Calculations on a neutral Mg monovacancy (V_{Mg}) in HgCdMg2Te4 (space group Amm2) (32-atom host supercell, chemical potentials taken from the elemental phases) with SevenNet-0 (machine-learned potential) yield a formation enthalpy of 2.30 eV.